With HSE06 hybrid DFT, we obtain for cesium strontium chromium fluoride (CsSrCrF6) in Imma a theoretical lowest direct bandgap of 5.25 eV.
Calculations on rhenium(VI) fluoride in Pnma with r2SCAN+rVV10 yield an effective density of states in the valence band at 300 K of 1.1e+21 cm^-3 and a ΔE to next VB (same spin) of 0.00 eV.